First-principles data

NiRh2O4 [I41/amd] | r²SCAN (remark: doubtful: the run may have ended in a false, metastable or unconverged electronic or spin state) | electronic density of states near the Fermi level (within about 0.4 eV) 0.368 states/eV per atom | near-EF spin polarization -93.39 %
rhombohedral RuPt2Al4 [#166] | BEEF-vdW | electronic density of states near the Fermi level (within about 0.4 eV) 0.291 states/eV per atom
orthorhombic Zr4CO [#30] | optPBE-vdW | electronic density of states near the Fermi level (within about 0.4 eV) 0.761 states/eV per atom
CuAl2-type FeGe2, Ni_{Fe} defect, 1 out of 8 | HSE | electronic density of states near the Fermi level (within about 0.4 eV) 0.290 states/eV per atom | near-EF spin polarization 14.38 % | net spin magnetization integrated over the cell 16 μ_B | highest spin moment of any atom 2.817 μ_B
rhombohedral Ir2CuAl4 [#166] | r²SCAN+SOC | electronic density of states near the Fermi level (within about 0.4 eV) 0.255 states/eV per atom
kotulskite (PdTe) [#194], Sn_{Te} defect, 1 out of 16 | r²SCAN+rVV10 | electronic density of states near the Fermi level (within about 0.4 eV) 0.492 states/eV per atom
tetragonal Mn2FeCoN4 [#82], Mg_{Mn} defect (site 1 of 2), 1 out of 8 | GGA-PBEsol | electronic density of states near the Fermi level (within about 0.4 eV) 0.697 states/eV per atom
Ta2W3C5 [P-6m2], neutral W vacancy (site 2 of 2), 40-atom cell | vdW-DF-cx | electronic density of states near the Fermi level (within about 0.4 eV) 0.439 states/eV per atom
L12 TaRh3 [#221], Pt_{Ta} defect, 1 out of 8 | HSE | electronic density of states near the Fermi level (within about 0.4 eV) 0.502 states/eV per atom
Zr6CoAs2 [P31m], neutral Zr vacancy (13-fold site), 27-atom cell | r²SCAN | electronic density of states near the Fermi level (within about 0.4 eV) 0.855 states/eV per atom
MnP-type PdGe [Pnma] | DFT-LDA | electronic density of states near the Fermi level (within about 0.4 eV) 0.289 states/eV per atom
orthorhombic Ti2Ag3Al3 [#47] | r²SCAN | electronic density of states near the Fermi level (within about 0.4 eV) 0.660 states/eV per atom
tetragonal In6GaBi [#123], Si_{In} defect (next to 4 Ga and 8 In), 1 out of 24 | HSE (remark: doubtful: this method may have relaxed the cell to another structure than the given one) | electronic density of states near the Fermi level (within about 0.4 eV) 0.368 states/eV per atom
tetragonal WCo3Ni4 [#139], H_{i}× defect, 32-atom host supercell | r²SCAN | electronic density of states near the Fermi level (within about 0.4 eV) 0.781 states/eV per atom | near-EF spin polarization -42.21 % | net spin magnetization integrated over the cell 24.87 μ_B | highest spin moment of any atom 2.086 μ_B
tetragonal Mg6In2N [#123] | r²SCAN | electronic density of states near the Fermi level (within about 0.4 eV) 0.308 states/eV per atom
rhombohedral La4O [#166] | HSE | electronic density of states near the Fermi level (within about 0.4 eV) 0.849 states/eV per atom